At the r2SCAN shifted to the HSE06 gap level, Ca$_{2}$AgTaO$_{6}$ (P2$_{1}$/m) shows a theoretical absorption edge offset above E$_{g}$ of 0.24 eV, a direct absorption onset at α = 10 μm⁻¹ of 2.13 eV, a coefficient of direct absorption for 589 nm light of 7.0 per μm and an ideal solar cell efficiency for a 0.5 μm thick absorber with direct absorption only of 21.0 %.